Simulation summary

[rev-vdW-DF2] CH3CH2OH* → CH3CH2O* + H* on Mo(110) already carrying 10.7 × 10¹⁴ F adatoms/cm², slab area 1.12 × 10⁻¹⁴ cm² per cell (remark: not checked against measurements; the layer has a lower arrangement that the search missed): energy change of the surface reaction, each species adsorbed on its own = -1.08 eV